Calculated properties

HSE06 ΔSCF on r2SCAN geometries predicts that the S_O defect in ZnGaInO4 (No. 10) (Ga and Zn ordered in rows, charge 0, on the O site with 1 Ga at 1.94 Å and 3 In at 2.21 to 2.23 Å, atom: Ga with 4 O at 1.91 to 1.93 Å and 1 S at 2.23 Å, 2.2 Å from the defect) (remark: such values missed their lab check, which had only other elements) has a change in gallium 2p binding energy from its perfect-crystal value of 0.04 eV.
r2SCAN ΔSCF gives the (Al_Ga + Ga_i) complex in monoclinic Ga2O3 (charge +1, on the Ga site with 4 O at 1.84 to 1.87 Å, atom: Ga with 4 O at 1.95 to 2.05 Å, 1 Ga at 2.26 Å and 1 Al at 2.60 Å, part of the defect) (remark: such values missed their lab check, which had only other elements) a Ga 2p core-level binding energy shift relative to the average over Ga sites in the perfect crystal of -0.32 eV, an initial-state Ga 2p binding-energy shift with respect to the Ga site average in the pristine crystal of 0.33 eV and a core-hole screening component of the Ga 2p XPS chemical shift with respect to the mean over gallium sites in the defect-free crystal of -0.65 eV.
HSE06 ΔSCF on r2SCAN geometries gives a Ga atom (neighbours O at 1.89, 1.90, 1.98 and 2.08 Å; H at 1.83 Å; nearest metal Zn at 2.87 Å; 1.76 Å from the defect) at an O vacancy holding one H (charge -1; as H on metal; the missing O was bonded to 2 In and 1 Ga; nearest metals Ga at 1.8 Å, In at 1.8 Å, In at 2.0 Å, Ga at 3.2 Å and Ga at 3.2 Å) in amorphous In-Ga-Zn oxide (In:Ga:Zn = 1:3:2) (remark: not checked against measurements; a learned potential made the glass; it may ionize in a larger cell; metals trap two of the electrons, and in HSE06 such forms are almost never as stable as charge +1; without the cell's charged background, about 0.2 eV higher per unit of positive charge) a Ga 2p BE shift vs. mean Ga BE of the defect-free film of 0.00 eV.
HSE06 ΔSCF on r2SCAN geometries predicts that the nearest metal to an H on metal at interstitial H (charge -1) in amorphous oxide of Ga and Zn in the atomic ratio 2:1 (remark: not checked against measurements; a learned potential made the glass; without the cell's charged background, about 0.2 eV higher per unit of positive charge; most sites include a lasting rearrangement of the glass; most sites probably have a lower form) has a site-averaged Ga 2p CLS (4 Ga sites, site BE minus mean Ga BE in the defect-free film) of -0.09 eV, a lowest Ga 2p binding energy shift among 4 Ga sites with respect to the Ga average in the defect-free film of -0.47 eV and a Ga 2p core-level binding energy shift relative to the Ga average in the defect-free film (maximum over 4 sites where the atom is Ga) of 0.19 eV.